Compound	Symmetry	Method	Remark	Energy of mixing from BiSbAs2 and BiSbP2 in the Pm structure [meV/atom]
ordered BiSbAs0.5P1.5	Cm, no. 8	DFT-HSE06	doubtful: it includes the strain energy of another functional's geometry	-0.124